DFT results

At the HSE06 level, Hᵢ-Y_Hf in ferroelectric orthorhombic HfO₂ (charge +1, spin 1/2, about C1 symmetry, nucleus: O with 3 Hf at 2.08 to 2.18 Å and 1 Y at 3.06 Å, 2.72 Å from the atom with the most spin) (remark: the electron may be partly the host's own) shows a ¹⁷O A_iso of -7.79 MHz, a ¹⁷O anisotropic HFCC A_aniso (A∥ = A_iso + 2A_aniso) of -8.35 MHz, an e²qQ/h for ¹⁷O of 0.78 MHz, a quadrupole asymmetry parameter of 0.70, a net unpaired spin inside the atomic Voronoi polyhedron of 0.047 electrons and a spin-up minus spin-down s occupation in the atom's PAW sphere of 0.001 electrons.
According to PBEsol on HSE06 geometries, Ru_Zr in monoclinic ZrO₂ (charge 0, spin 1, about C1 symmetry, nucleus: O with 1 Ru at 1.98 Å and 2 Zr at 2.07 to 2.09 Å, 1.98 Å from the atom with the most spin) has a ¹⁷O A_iso of -1.04 MHz, a ¹⁷O anisotropic HFCC A_aniso (A∥ = A_iso + 2A_aniso) of -3.05 MHz, an e²qQ/h for ¹⁷O of -4.27 MHz and a net unpaired spin inside the atomic Voronoi polyhedron of 0.024 electrons.
According to DD-PBE0 on HSE06 geometries, Hᵢ-Hᵢ in theta-Al₂O₃ (charge -1, spin 1/2, about C1 symmetry, nucleus: O with 1 H at 1.50 Å and 3 Al at 1.84 to 1.92 Å, 1.5 Å from the atom with the most spin) (remark: this charge is never the stable one) has a ¹⁷O A_iso of -142 MHz, a ¹⁷O anisotropic HFCC A_aniso (A∥ = A_iso + 2A_aniso) of -37.2 MHz, an e²qQ/h for ¹⁷O of -0.95 MHz and a net unpaired spin inside the atomic Voronoi polyhedron of 0.223 electrons.
At the r²SCAN on HSE06 geometries level, Co on Hf's site in HfSiO4 [I41/amd] (charge 0, spin 5/2, about Cs symmetry, nucleus: O with 1 Si at 1.63 Å, 1 Co at 1.98 Å and 1 Hf at 2.23 Å, 1.98 Å from the atom with the most spin) (remark: in a test radical the isotropic part was over 25% off the all-electron value) shows a ¹⁷O A_iso of -16.8 MHz and a ¹⁷O anisotropic HFCC A_aniso (A∥ = A_iso + 2A_aniso) of -2.26 MHz.
According to PBEsol on HSE06 geometries, Hᵢ-Zr_Y in cubic Y₂O₃ (charge -1, spin 1/2, on the Y site with 6 O at a mean 2.28 Å, about C1 symmetry, nucleus: O with 4 Y at 2.24 to 2.31 Å, 4.08 Å from the atom with the most spin) has a ¹⁷O A_iso of -9.28 MHz, a ¹⁷O anisotropic HFCC A_aniso (A∥ = A_iso + 2A_aniso) of -2.06 MHz, an e²qQ/h for ¹⁷O of -0.82 MHz and a net unpaired spin inside the atomic Voronoi polyhedron of 0.041 electrons.
At the DD-PBE0 on HSE06 geometries level, Si_Ge-Al_Ge in tetragonal GeO₂ (charge 0, spin 1/2, about Cs symmetry, nucleus: O with 2 Ge at 1.85 to 1.87 Å and 1 Al at 1.91 Å, 2.7 Å from the atom with the most spin, mean of 2 alike) shows a ¹⁷O A_iso of -4.52 MHz, a ¹⁷O anisotropic HFCC A_aniso (A∥ = A_iso + 2A_aniso) of -4.71 MHz, an e²qQ/h for ¹⁷O of 6.87 MHz and a net unpaired spin inside the atomic Voronoi polyhedron of 0.024 electrons.
At the PBEsol on HSE06 geometries level, Fe on Ga's site next to S on O's site in beta-Ga2O3 [C2/m] (charge 0, spin 5/2, on the O site with 3 Ga at a mean 1.91 Å and the Ga site with 6 O at a mean 2.00 Å, about C1 symmetry, nucleus: O with 2 Ga at 1.84 Å and 1 Fe at 1.94 Å, 1.94 Å from the atom with the most spin) shows a ¹⁷O A_iso of -17.1 MHz, a ¹⁷O anisotropic HFCC A_aniso (A∥ = A_iso + 2A_aniso) of -1.13 MHz, an e²qQ/h for ¹⁷O of 5.24 MHz and a net unpaired spin inside the atomic Voronoi polyhedron of 0.160 electrons.
At the r²SCAN on HSE06 geometries level, V_O-P_Si in zircon (ZrSiO₄) (charge 0, spin 1/2, about Cs symmetry, nucleus: O with 1 Si at 1.63 Å and 2 Zr at 2.16 to 2.19 Å, 2.16 Å from the atom with the most spin) (remark: in a test radical the isotropic part was over 25% off the all-electron value) shows a ¹⁷O A_iso of 1.97 MHz and a ¹⁷O anisotropic HFCC A_aniso (A∥ = A_iso + 2A_aniso) of -1.49 MHz.
According to HSE06, F on O's site next to Ga on Mg's site in MgO [Fm-3m] (charge +1, spin 1/2, about C4v symmetry, nucleus: O with 5 Mg at 2.09 to 2.13 Å and 1 Ga at 2.15 Å, 2.15 Å from the atom with the most spin, mean of 4 alike) (remark: this charge is never the stable one) has a ¹⁷O A_iso of -108 MHz, a ¹⁷O anisotropic HFCC A_aniso (A∥ = A_iso + 2A_aniso) of -12.9 MHz, an e²qQ/h for ¹⁷O of -1.49 MHz, a quadrupole asymmetry parameter of 0.24, a net unpaired spin inside the atomic Voronoi polyhedron of 0.086 electrons and a spin-up minus spin-down s occupation in the atom's PAW sphere of 0.012 electrons.
At the PBEsol on HSE06 geometries level, W_Hf-Mg_Hf in ZrHfO₄ [Pc, #7] (polar orthorhombic phase, Hf and Zr in alternate (001) planes, charge -1, spin 1/2, about C1 symmetry, nucleus: O with 1 W at 1.92 Å and 2 Zr at 2.11 to 2.19 Å, 1.92 Å from the atom with the most spin) shows a ¹⁷O A_iso of 2.62 MHz, a ¹⁷O anisotropic HFCC A_aniso (A∥ = A_iso + 2A_aniso) of -3.93 MHz and a net unpaired spin inside the atomic Voronoi polyhedron of 0.025 electrons.
According to PBEsol on HSE06 geometries, Ir_Si in alpha-quartz SiO₂ (charge -2, spin 1/2, about C1 symmetry, nucleus: O with 1 Si at 1.58 Å and 1 Ir at 2.03 Å, 2.03 Å from the atom with the most spin) has a ¹⁷O A_iso of -0.85 MHz, a ¹⁷O anisotropic HFCC A_aniso (A∥ = A_iso + 2A_aniso) of -5.52 MHz and a net unpaired spin inside the atomic Voronoi polyhedron of 0.040 electrons.
At the DD-PBE0 on HSE06 geometries level, Ga on Ti's site next to a vacancy of O in rutile TiO2 [P42/mnm] (charge 0, spin 1/2, about C1 symmetry, nucleus: O with 3 Ti at 1.86 to 2.01 Å, 2.01 Å from the atom with the most spin) (remark: the defect's images may have set the spin's place) shows a ¹⁷O A_iso of 5.52 MHz, a ¹⁷O anisotropic HFCC A_aniso (A∥ = A_iso + 2A_aniso) of -2.56 MHz and a net unpaired spin inside the atomic Voronoi polyhedron of 0.013 electrons.
At the r²SCAN on HSE06 geometries level, Zn_In-Sn_In in bixbyite In₂O₃ (charge +1, spin 1/2, on the In site with 6 O at a mean 2.19 Å and the In site with 6 O at a mean 2.19 Å, about C1 symmetry, nucleus: O with 4 In at 2.15 to 2.29 Å, 2.66 Å from the atom with the most spin) (remark: a lower, rearranged state exists; in a test radical the isotropic part was over 25% off the all-electron value) shows a ¹⁷O A_iso of -18.0 MHz and a ¹⁷O anisotropic HFCC A_aniso (A∥ = A_iso + 2A_aniso) of -20.5 MHz.
At the PBEsol on HSE06 geometries level, Os_Sn in rutile SnO₂ (charge +3, spin 1/2, about D2h symmetry, nucleus: O with 1 Os at 1.85 Å and 2 Sn at 2.26 to 2.27 Å, 1.85 Å from the atom with the most spin, mean of 2 alike) shows a ¹⁷O A_iso of 0.24 MHz, a ¹⁷O anisotropic HFCC A_aniso (A∥ = A_iso + 2A_aniso) of 1.36 MHz, an e²qQ/h for ¹⁷O of -2.29 MHz and a net unpaired spin inside the atomic Voronoi polyhedron of -0.010 electrons.